First-principles data

GGA-PBEsol predicts that YScAl2N4 in Pmm2 (uniaxial strain ε = -3% along [100]) has a direction-averaged hole mass mh (harmonic mean) of 0.411 mₑ, an elastic strain energy of 13.73 meV/atom and an axial stress under uniaxial loading (tensile positive) of -13.87 GPa.